Calculated properties

Calculations on a Cl atom occupying an O lattice site in cubic Y<sub>2</sub>O<sub>3</sub> (charge 0, spin 1/2, about C1 symmetry, nucleus: Y with 5 O at 2.18 to 2.44 Å and 1 Cl at 2.64 Å, with the most spin) with DD-PBE0 on HSE06 geometries yield a Voronoi atomic spin population ρ of 0.269 electrons.